Calculated properties

formula, symmetry, functional, remark, highest phonon wavenumber at q = 0 (without LO–TO splitting) [1/cm]
ZnPt2In, Cmcm, SevenNet-0 (machine-learned potential), without LO-TO splitting, 176